Computed values

r²SCAN run on Sm2US5 (Pnma) finished: enthalpy of formation = -2.21 eV/atom